DFT results

[mBEEF] LaCo4B4 (space group P4_2/n), La-site Lu (Lu_La), 1 of 4 replaced (remark: doubtful: it includes the strain energy of another functional's geometry): ΔE_sub = -0.6 eV
[PET-MAD-S 1.6 (machine-learned potential)] Cd3HgZn4S8 (space group Pm), Cd-site In (In_Cd) (site 3 of 3), 1 of 6 replaced: ΔE_sub = 0.2 eV
[hybrid DFT (HSE06)] ScZrSnC (space group P-6m2), C-site P (P_C), 1 of 8 replaced: ΔE_sub = -0.6 eV
[MACE-MPA-0 (machine-learned potential)] Co2ZnGe (space group P4/mmm), Co-site Cu (Cu_Co), 1 of 16 replaced: ΔE_sub = 0.5 eV